Calculated properties

ωB97M-V//ωB97X-D3(BJ) gives gaseous Al(CF3) (name: (trifluoromethyl)aluminium) a root-mean-square radius of the orbital emptied by vertical ionization of 1.9 Å.

r²SCAN+rVV10 gives wurtzite Al0.75Sc0.25N with Ca on 18.8% of the cation sites and compensating vacancies on 6.25% of the N sites (stress-free, one quasi-random Al27Sc12Ca9N45 cell) a static permittivity perpendicular to c (at fixed strain) of 11.09 and a static permittivity along c (at fixed strain) of 18.71.

r²SCAN+rVV10 gives MeCHO adsorbed on amorphous SiO2 with 4.1 OH per nm² (coverage 0.69 per nm², reacted: its O on 1 Si, 1 of its C on 1 O, inserted into a surface bond, and in the surface 1 Si-O bond opened) (remark: this method missed its lab check; one small patch, and a learned potential made the glass; the surface is metastable, as it has a lower form; other products may be lower) a reactive adsorption energy from the gas (negative if exothermic) of -1.59 eV.

r2SCAN predicts that a Ga atom (bonded to 4 O; 3.95 Å from the defect) at interstitial H (charge -1; as H on metal; nearest metals Ga at 1.7 Å, Ga at 1.8 Å, Ga at 2.5 Å, In at 2.8 Å and Ga at 3.2 Å) in melt-quenched amorphous InGaZnO₄ (quench rate 270 K/ps) (remark: such values missed their lab check; a learned potential made the glass; usually not the lowest form at this charge; includes a lasting rearrangement of the glass) has a quadrupole coupling C_Q of ⁷¹Ga of 21.0 MHz and a field-gradient asymmetry η of 0.65.

r²SCAN+rVV10 predicts that O-deficient, Tb-doped monoclinic HfO₂ (P21/c), 12.5% of cation sites holding Tb and 3.12% of O sites empty for charge neutrality (stress-free, one quasi-random Hf28Tb4O62 cell) (remark: not checked against measurements) has a shortest edge of the pseudocubic cell of 5.145 Å, a middle edge of the pseudocubic cell of 5.206 Å and a longest edge of the pseudocubic cell of 5.300 Å.

B2GP-PLYP-D3(BJ)//ωB97X-D3(BJ) gives the gas-phase electron-impact dissociative ionization e + HfCl₄(C₂H₄) → HfCl₄⁺ + C₂H₄ + 2e (remark: not checked against measurements) a thermochemical threshold energy at 0 K of 11.65 eV.

optB88-vdW//rev-vdW-DF2 predicts that the reaction Ru(chd)(CO)2* → Ru(chd)(CO)* + CO* on Ru(10-15) (chd: 1,3-cyclohexadiene) (remark: the same calculation in rev-vdW-DF2 missed its lab check) has an activation barrier from the adsorbed reactant of 0.06 eV.

DLPNO-CCSD(T)/CBS//B3LYP-D4 plus ωB97M-V/SMD solvation predicts that HF₂⁻ attack on SiH₃-OH in aqueous solution with Si–O bond cleavage (3 further explicit waters, etchant at 1 mol/L, an alternative to the lowest path found, associative path) (remark: this method missed its lab check; rough, as a constrained structure stands in for a saddle) has a Gibbs energy barrier at 25 °C (largest rise from the reactants or any minimum reached first) of 66.8 kJ/mol.